formula  symmetry  system  theory  remark  result
Hf3Zr3Al2C2  Cm, monoclinic  -  HSE06  -  calculated electronic band gap 0.0 eV
Ba4PtPd2  I-42d, tetragonal  -  PBEsol  -  electronic density of states near the Fermi level (within about 0.4 eV) 0.533 states/eV per atom
PdAuAg4  C2/m, monoclinic  -  EAM (force field)  -  lowest optical phonon frequency at Γ (imaginary shown as negative) 84.10 cm⁻¹
Pd3NiCu2 (110)  P4/mmm, tetragonal  8.3-Å-thick slab  HISS  doubtful: it includes the strain energy of another functional's geometry  surface energy 1.1 J/m^2